* Q³ α-cristobalite SiO$_{2}$(101) surface (4.9 SiOH nm⁻²), band of the Si-O stretch of OH bonded to Hf and Si (one mode per cell) at the reacting site before the step O-HfCl(OH)2* + H2O → O-Hf(OH)3* + HCl (earlier: HfCl4 binds at O-H and loses Cl as HCl, then H2O replaces the grafted group's Cl with OH, releasing HCl (twice)), 1.6 nm² surface cell: DFT-PBEsol (remark: not checked against measurements) infrared intensity (per cell, field normal to the surface) 40 km/mol